1. α-cristobalite SiO<sub>2</sub> (101) with silanol number α<sub>OH</sub> = 4.9 nm⁻² (single silanols), N atom (in C7H12HfNS; bonded to 2 C and Hf) of the adsorbed product of the step O-Hf(C5H5)(NMe2)2* + H2S → O-Hf(C5H5)(NMe2)(SH)* + HNMe2 (earlier: HfCp(NMe2)3 binds at O-H and loses NMe2 as HNMe2), coverage 0.61 per nm²: PBEsol ΔSCF on r²SCAN+rVV10 geometries (remark: its lab check passed, but had no case like this; the product may have lower forms) N 1s core-level binding energy (CLBE, from the surface's pre-adsorption vacuum level, aligned to one measured peak) 403.60 eV
2. wurtzite AlN [P63mc], P on Al's site, charge +2, no free-carrier scattering, 1e20 defects/cm³, averaged over directions: HSE06 (partly with r²SCAN force constants) + T-matrix and Boltzmann transport (remark: the same calculation in r2SCAN missed its lab check on dopants that give free carriers; the defect's scattering is probably a little low) κ<sub>ph</sub> at T = 200 K 471 W/mK, κ<sub>ph</sub> at T = 400 K 178 W/mK, κ<sub>ph</sub> at T = 600 K 112 W/mK